DFT results

| Formula | Symmetry | System | Functional | Result |
|---|---|---|---|---|
| rhombohedral Lu2Cu3Zn8Al6 | No. 166 | - | DFT (r2SCAN) | resistivity at 300 K of a square wire 8 nm wide in r2SCAN 31.3 μΩ cm |
| tetragonal TiNb2Cu | No. 129 | - | linear response in r2SCAN | electron-phonon coupling λ 1.03 |
| MgZrN2 | P-6m2 | temperature: 300 | Boltzmann equation in PET-MAD, on a structure that the potential relaxed and DFT didn't | mean lattice thermal conductivity at 300 K by the Boltzmann equation in a learned potential 43.38 W/(m K); lattice thermal conductivity in its best direction at 300 K by the Boltzmann equation in a learned potential 62.14 W/(m K); lattice thermal conductivity in its worst direction at 300 K by the Boltzmann equation in a learned potential 34.00 W/(m K); ratio of the best direction's lattice thermal conductivity to the worst's at 300 K by the Boltzmann equation in a learned potential 1.83; mean lattice thermal conductivity with one isotope of each element at 300 K by the Boltzmann equation in a learned potential 45.44 W/(m K); mean width of the phonons, as a share of their frequency, at 300 K by the Boltzmann equation in a learned potential 1.10 % |
| tetragonal Ba3RuH6O | No. 127 | - | DFT (r2SCAN) | density 5.55 g/cm³; cohesive energy 3.68 eV/atom |
| monoclinic ScHf4Ir3Pt2Sn2Bi2Te | No. 8 | - | DFT (r2SCAN) | energy of formation -0.9 eV/atom |
| rhombohedral ScTi4Si2N8 | No. 166 | - | r2SCAN, for the best-conducting or the mean polarisation | energy of the lowest plasmon for the best-conducting or the mean polarisation 1.81 eV |
| tetragonal Be4Si | No. 87 | - | DFT (r2SCAN) | net moment 0.0 μB/atom |
| triclinic Pd4Pt16As5Se11 | No. 1 | - | r2SCAN, intrinsic part, bands filled at 300 K | spin Hall conductivity in r2SCAN with the spin along its own flow 504 ħ/e S/cm; spin Hall conductivity in r2SCAN 302 ħ/e S/cm |
| Re8OsPt | Pm | - | DFT (r2SCAN) | shear modulus 202 GPa; Young's modulus 515 GPa |
| orthorhombic Sc2RuB2 | No. 65 | - | DFT (r2SCAN) | energy of formation -0.7 eV/atom |
| RbNa2CoV2O8 | P-3m1 | - | the Bethe-Salpeter equation (on r2SCAN's bands) | binding energy of the lowest singlet exciton by the Bethe-Salpeter equation 1.770 eV; height of the first bright exciton above the lowest singlet 1109 meV; separation of the lowest singlet from the first that isn't dark 1109 meV; height of the lowest singlet exciton above the lowest triplet 640.6 meV |
| monoclinic Sc2Ni6Ga | No. 12 | - | DFT (r2SCAN) | net moment 0.0 μB/atom |